Calculated properties

The (103) facet of In₂SrBa₂O₆ (space group I4/mmm, #139) (Ba termination above O, from the bulk band edges) was studied in DFT-r2SCAN, where its E_vac − E_VBM equals 3.39 eV.